Mo(110) surface with a 1/2 ML (2×1) oxygen overlayer in threefold sites, surface Mo atom (bonded to 2 O and 10 Mo, and to N of the adsorbate; 1.0 Å below the adsorbate-free surface's top heavy atom) beside intact adsorbed SiMe2(NMe2)2, areal coverage of 0.89 per square nanometer
functional: r2SCAN+rVV10
smallest bonded Mo–O distance: 2.08 Å
Mo-O bond length (max): 2.10 Å
shortest Mo–Mo bond: 2.55 Å
largest bonded Mo–Mo distance: 3.27 Å
molybdenum–nitrogen bond distance to the adsorbate: 2.40 Å